Simulation summary

We ran DFT-HSE06 on Ir_Sn in cassiterite (SnO2) (charge +2, spin 1/2, about D2h symmetry, nucleus: Sn with 6 O at 2.05 to 2.08 Å, 5.87 Å from the atom with the most spin, mean of 4 alike) (remark: the isotropic part lacks core polarization) and found that its principal ¹¹⁹Sn hyperfine value (smallest in size) is 6.32 MHz, its principal ¹¹⁹Sn hyperfine value (middle in size) is 8.36 MHz and its principal ¹¹⁹Sn hyperfine value (largest in size) is 8.40 MHz.

We ran DFT-HSE06 on the Ca_Hf-Sn_Hf associate in m-HfO2 (charge -1, spin 1/2, about C1 symmetry, nucleus: Sn with 6 O at 2.00 to 2.13 Å, part of the defect, 2.0 Å from the atom with the most spin) (remark: this charge is never the stable one; the isotropic part lacks core polarization) and found that its principal ¹¹⁹Sn hyperfine value (smallest in size) is 129 MHz, its principal ¹¹⁹Sn hyperfine value (middle in size) is 132 MHz and its principal ¹¹⁹Sn hyperfine value (largest in size) is 149 MHz.